Computed values

r²SCAN predicts that N on O's site in amorphous In-Ga-Zn oxide (In:Ga:Zn = 4:1:1) (at an O site originally bonded to Ga at 1.82 Å, In at 2.11 Å, In at 2.17 Å, Fermi level at the conduction band minimum, against ½N2 and ½O2) (remark: a learned potential made the glass; not checked against measurements, and a related check on crystals missed; a single hole may be bound too weakly; one site in one model) has a formation energy (charge 0) of 4.68 eV.